| compound | space group | case | functional | remark | result |
|---|---|---|---|---|---|
| a-GaZnO (Ga:Zn = 1:5) | - | Zn atom (neighbours O at 1.96, 1.99, 2.00 and 2.02 Å; nearest metal Ga at 2.94 Å; 4.1 Å from the defect) at interstitial H (charge 0; as H on metal; nearest metals Zn at 1.7 Å, Zn at 1.7 Å, Zn at 2.4 Å, Ga at 3.0 Å and Ga at 3.3 Å) | LAK on r2SCAN geometries | a learned potential made the glass; this form is never the stable one in HSE06 | net s spin on the atom (in its PAW sphere) -0.002 electrons; net p spin on the atom (in its PAW sphere) 0.000 electrons; net d spin on the atom (in its PAW sphere) 0.007 electrons |
| 180° DW on (100) in o-HfO$_2$ (Pca21) | - | with the tetragonal pattern reversed and the polar layers in register, at -1% biaxial strain across the polar axis | DFT (r2SCAN) | not checked against measurements | wall energy 246.8 mJ/m²; barrier for the whole wall to move one step (with oxygen crossing the cation plane) 34.2 mJ/m²; change in polarization across the wall (with oxygen crossing the cation plane) 136.8 μC/cm² |
| InGaZnO$_4$ in the amorphous phase | - | O atom (bonded to 1 In, 1 Ga and 1 Zn; 3.12 Å from the defect) at an O vacancy (charge +2; the missing O was bonded to 3 In and 1 Ga; nearest metals In at 2.1 Å, Ga at 2.3 Å, In at 2.5 Å, In at 3.0 Å and Ga at 3.3 Å) | DFT (r2SCAN) | not checked against measurements; a learned potential made the glass; includes a lasting rearrangement of the glass; without the cell's charged background, about 0.2 eV higher per unit of positive charge; with the core hole its sign may differ | initial-state O 1s binding-energy shift (relative to its element's mean in the defect-free film) -0.26 eV; initial-state O 1s binding-energy shift (relative to the same atom without the defect) -0.08 eV |
| MoN | Pnma, no. 62 | Ti diffusing by the vacancy mechanism, replacing molybdenum, paired with a molybdenum vacancy, with b < c < a | PBEsol on r2SCAN geometries | not checked against measurements; the perfect host can distort, which makes this less sure | solute-vacancy binding energy (positive if they attract) 0.08 eV |